compound; space group; case; theory; remark; result
monoclinic Bi2 In3 Sr2; C2/m; (100) slab, 11.2 Å film; HSE06; -; calculated band gap 0.0 eV
monoclinic Ag1 Ba1 Bi1 S3; P21/m; neutral Ba_Bi, 24-atom cell; r2SCAN; -; "mean radial displacement of the defect's first coordination shell (positive outward) 0.171 Å; displacement d_max of the most displaced host atom 0.242 Å"
tetragonal Ni2 Rh1 Zn3; P4/mmm; Au_Ni, 1 in 8; PBEsol; -; N(E) within ~0.4 eV of EF 0.392 states/eV per atom
Sc4Ir3; R-3m; -; r2SCAN+SOC; -; volume 19 Å³/atom
monoclinic S2 Sn1 Te2 W1; Cm; freestanding sheet, 3 layers; optB88-vdW; -; N(E) within ~0.2 eV of EF 0.389 states/eV per atom
Ti4Ni3PtGe4; P-43m; -; PBEsol; -; formation energy from the elements -0.8 eV per atom
hexagonal Ag1 Co3; P-6m2; Au_Ag, 1 in 9; r2SCAN; doubtful: the cells may differ in a second way, such as a distortion that only some of them made, so their differences needn't come from the stated change; "N(E) within ~0.4 eV of EF 0.747 states/eV per atom; net spin magnetisation per cell 50.3 Bohr magnetons; maximum site-projected spin moment 2.029 Bohr magnetons"
tetragonal Ru1 Ta3 W2; P4/mmm; (101) slab, 12.1 Å film; HSE06; doubtful: it includes the strain energy of another functional's geometry; surface energy 3.5 J/m2